DFT results

With r²SCAN, we obtain for Zr3RhIr2Ga3 (P-62m) (remark: metallic, and in good metals electrons carry most of the heat) a Pugh ratio (K/G) of 2.82, a longitudinal sound velocity of 4.92 km/s, a transverse speed of sound of 2.41 km/s, a mean sound velocity v$_m$ of 2.71 km/s, a Debye temperature (Θ$_D$) of 313 K and a κ$_L$,min of 0.82 W/mK.

With r²SCAN, we obtain for La2Pd4AlSn3 (P-4m2) a DOS(E$_F$) (with SOC) of 0.58 per eV per atom.

Calculations on La$_6$Au$_3$N (P2$_1$/c, #14) with r²SCAN yield a closest La–N contact distance of 2.53 Å and a closest La–Au contact distance of 3.03 Å.

With r²SCAN, we obtain for LaCuGa$_4$ (Cmcm, #63) an average La Bader charge of 1.37 e, an average Cu Bader charge of -0.50 e and an average Ga Bader charge of -0.22 e.

Calculations on the 193Ir Mössbauer spectrum of WFeIr$_2$ (Pmmm, #47) with r²SCAN yield an Ir Mössbauer shift δ (w.r.t. Ir metal) of 0.78 mm/s.

Calculations on Sr$_2$AuIn (P2$_1$/m, #11) with r²SCAN yield a plasma frequency ω$_p$ of 3.26 eV, an rms electron group velocity at E$_F$ of 4.48 ×10⁵ m/s, a product of electrical resistivity ρ and carrier mean free path λ of 23.5 ×10⁻¹⁶ Ω m², a lowest Drude plasma frequency of 1.99 eV, a max. plasma freq. of 4.82 eV and a figure of merit ρλ along the optimal transport axis of 11.2 ×10⁻¹⁶ Ω m².

Calculations on Ta3MoFe2 (P4/mmm) with r²SCAN yield an average interband ε₂ between 800 and 2500 nm of 44.

With r²SCAN, we obtain for NaGdFeH$_6$ (F-43m, #216) an average electron effective mass of 1.20 m0.

Calculations on RbCmW$_2$O$_8$ (C2/c, #15) with HSE06 yield a calculated electronic band gap of 4.95 eV.

Calculations on Ba$_3$CdRuO$_6$ (R-3c, #167) with r²SCAN yield an effective mass of conduction electrons within the a–b plane of 3.4 m0 and an electron mass parallel to the c-axis of 1.1 m0.

With r²SCAN, we obtain for Ba$_3$InGa$_2$O$_8$ (C2/m, #12) a Ba 5p orbital occupancy per atom of 5.9, a band center ε_5p − E$_{VBM}$ of occupied Ba states of -10.47 eV, an In 5s orbital occupancy per atom of 0.5, a band center ε_5s − E$_{VBM}$ of occupied In states of -5.07 eV, an In 5p orbital occupancy per atom of 0.8 and a band center ε_5p − E$_{VBM}$ of occupied In states of -3.00 eV.

With r²SCAN+U, we obtain for Ag2NiSnF8 (P2/m) a m$_h$* at 2° from [101] of 3.5 m0.